Computed values

Crystal	Space group	Case	Method	Calculated band gap E_g [eV]	experimental value
ordered InP0.5As0.5	P3m1	-	PBE	0.00	-
NaTaO3 (sodium tantalum oxide)	Cmcm	-	PBEsol	4.01	NaTaO3 (orthorhombic, Pnma): band gap = 4.1 eV (direct)
(10-10)-oriented wurtzite HgS surface	-	3.7 Å thick	PBE	0.88	bulk HgS (red HgS, P3121): band gap = 2.1 eV
(100)-oriented intermetallic Fe2Ni3 surface	C2/m	3.6 Å thick	PBEsol	0.00	-
ZrSi4GeN8	I-4	-	GFN1-xTB (tight binding)	2.09	-
(110)-oriented intermetallic NbMo surface	Pm-3m	6.8 Å thick	PBE	0.00	-
In3AlSb4	Pmm2	-	WC	0.00	-
GaSb (gallium antimonide)	-	(110) face, 8.6 Å thick	PBE0@PBE	1.77	bulk GaSb (zincblende, F-43m): band gap = 0.75 eV (300 K, direct)